Calculated properties

DFT (PBEsol) run on Ge3Si [C2/m], +1.6% biaxial strain in the (100) plane finished: maximum distance from Ge to its first-shell neighbors = 2.493 Å, perpendicular strain ε⊥ along the (100) normal = -0.632 %
DFT (PBE) run on GeSe2 [Fdd2, #43] finished: maximum distance from Ge to its first-shell neighbors = 2.405 Å
r2SCAN meta-GGA run on Pt3NiGeSi3 [Pm, #6], [001] axis strained uniaxially by +2% finished: maximum distance from Ge to its first-shell neighbors = 2.681 Å, avg. transverse strain εT = -0.629 %
r2SCAN meta-GGA run on Na2GeO3 [Cmc2_1, #36] finished: maximum distance from Ge to its first-shell neighbors = 1.826 Å
DFT (PBE) run on ordered IrGe0.5Si0.5 [P2_1, #4], -0.75% biaxial strain parallel to (001) finished: maximum distance from Ge to its first-shell neighbors = 3.044 Å, perpendicular strain ε⊥ along the (001) normal = 0.920 %
DFT (PBE) run on CrGeTe2 [Pnnm, #58] finished: maximum distance from Ge to its first-shell neighbors = 2.986 Å
DFT-LDA run on Ge2Si [Pmn2_1, #31], [001] axis strained uniaxially by -3% finished: maximum distance from Ge to its first-shell neighbors = 2.426 Å, avg. transverse strain εT = 0.932 %
DFT (PBEsol) run on HfCo5NiGe6 [Cmm2, #35] finished: maximum distance from Ge to its first-shell neighbors = 2.623 Å
DFT (PBEsol) run on ordered Ge0.5Si0.5O2 [P2_1/c, #14], [010] axis strained uniaxially by -0.5% finished: maximum distance from Ge to its first-shell neighbors = 1.894 Å, avg. transverse strain εT = 0.157 %
DFT (PBEsol) run on PbB2CGe [Ima2] finished: maximum distance from Ge to its first-shell neighbors = 2.227 Å
DFT (PBE) run on PtNiGe2 [Pmc2_1, #26] finished: maximum distance from Ge to its first-shell neighbors = 2.959 Å
DFT (PBEsol) run on ordered NiGe0.25Si0.75 [Pm, #6], [010] axis strained uniaxially by +1% finished: maximum distance from Ge to its first-shell neighbors = 2.735 Å, avg. transverse strain εT = -0.406 %